{"formula": "Ir4Si9", "sg": "I4/m", "xc": "r2SCAN meta-GGA", "compression modulus [GPa]": 185}